compound	symmetry	system	method	formation energy [eV/atom]	lab value
GaP0.067N0.933	P63mc	configurationally random alloy	r2SCAN	-0.58	-
In1.8Sc0.2Ge2O7	C2/m	configurationally random alloy	r2SCAN	-1.93	-
Lu1.25La0.75O3	Ia-3	configurationally random alloy	r2SCAN	-3.75	-
orthorhombic Ag2SO4	Fddd	-	r2SCAN	-0.99	formation enthalpy = -715 kJ/mol (orthorhombic, 298 K)
NiMoP	P-62m	-	r2SCAN	-0.58	-
W3ZrFr2O12	C2	-	r2SCAN	-2.62	-
In2Pt2Sr3	Pbcm	-	r2SCAN	-0.81	-
CuBSe1.5S0.5	I-42d	configurationally random alloy	r2SCAN	-0.24	-
Zr6Fe0.25Pt0.75Sb2	P-62m	configurationally random alloy	r2SCAN	-0.75	-
Bi7Nb3O18	P1	-	r2SCAN	-1.95	-
GaNi2Ba2	R-3m	-	r2SCAN+rVV10	-0.24	-
In0.633Y0.367N	P63mc	random alloy	r2SCAN	-0.69	-
GaS0.5Se0.5	P63/mmc	configurationally random alloy	r2SCAN+rVV10	-0.72	-
Mn3Ag0.5Cu0.5N	Pm-3m	configurationally random alloy	r2SCAN	-0.32	-
La0.5Fe0.5Pd3	Pm-3m	configurationally random alloy	r2SCAN	-0.43	-
ScAs0.267Se0.733	Fm-3m	configurationally random alloy	r2SCAN	-1.78	-